| Crystal | Symmetry | Theory | Remark | Total magnetic moment per atom [Bohr magnetons per atom] |
|---|---|---|---|---|
| Zn4SbPI2 | P2_1, #4 | r2SCAN+rVV10 | - | 0.00 |
| KCu2S2 | P42/m | r2SCAN+rVV10 | - | 0.00 |
| TiNbCu2Ga4 | I4/mmm, #139 | r2SCAN+rVV10 | - | 0.00 |
| HfRh2Cd | Fm-3m, #225 | PBEsol | - | 0.00 |
| Be3TaBO7 | R3m | r2SCAN | - | 0.00 |
| Ba2PbZrO6 | P4/mbm, #127 | r2SCAN | - | 0.00 |
| HfSnTe4 | Cmc21 | r2SCAN+rVV10 | - | 0.00 |
| Na32PdO15 | P4/mmm, #123 | r2SCAN | - | 0.00 |
| K2AuAs | Cmme, #67 | r2SCAN+rVV10 | - | 0.00 |
| monoclinic Cu2SiS3 | Cc, #9 | HSE06 | - | 0.00 |
| CaCN2 (calcium cyanamide) | R-3m, #166 | HSE06 | - | 0.00 |
| KP8 | P-1, #2 | r2SCAN+rVV10 | - | 0.00 |
| BaSi3 | P2_1/m, #11 | r2SCAN+rVV10 | - | 0.00 |
| BiB3O6 (BiBO) | Pca2_1, #29 | r2SCAN | - | 0.00 |
| Zr3Sn | I4/mmm, #139 | r2SCAN | - | 0.00 |
| Hf17Pd17Sn16H4 | I-4, #82 | r2SCAN | - | 0.00 |
| Li5Mg3Pd5Ge5 | R3m | r2SCAN | - | 0.00 |
| Hg2Br | C2/m, #12 | r2SCAN+rVV10 | - | 0.00 |
| Li3Pd2Tl | P4/mmm | PBE | - | 0.00 |
| V3AlC | Pm-3m, #221 | PBEsol | the magnetic order is undecided | 0.00 |
| AgSc2O4H | R-3m | r2SCAN+rVV10 | - | 0.00 |
| RbIn2BrCl2 | Immm, #71 | optB86b-vdW | - | 0.00 |
| BaPoO3 | R3c, #161 | HSE06 | - | 0.00 |
| Sr2Mg11Cd6 | R-3m, #166 | r2SCAN | - | 0.00 |
| WO3 | P6mm | r2SCAN+D4 | - | 0.00 |
| RbNaTiO3 | C2/c, #15 | r2SCAN+rVV10 | - | 0.00 |
| Li2PdPt | P-3m1, #164 | r2SCAN | - | 0.00 |
| pyrite-type RuS2 | Pa-3 | r2SCAN | - | 0.00 |
| NaYP2O7 (sodium yttrium pyrophosphate) | P2_1, #4 | r2SCAN | - | 0.00 |
| CsSnI2Cl | Pmc21 | r2SCAN+rVV10 | - | 0.00 |
| ThZr2B6 | P6/mmm | r2SCAN | - | 0.00 |
| Th2GeN2Se2 | R-3m, #166 | r2SCAN+rVV10 | - | 0.00 |